Q: What does scalar-relativistic r2SCAN give for an isolated neutral Hg–Tl atom pair (lowest electronic state found, unrestricted calculation)?
A: The ⟨S²⟩ value at R = 0.45 Å is 0.75, the ⟨S²⟩ value at R = 0.5 Å is 0.75, the ⟨S²⟩ value at R = 0.6 Å is 3.75, the ⟨S²⟩ value at R = 0.7 Å is 0.76, the ⟨S²⟩ value at R = 0.8 Å is 0.75 and the ⟨S²⟩ value at R = 0.9 Å is 0.75.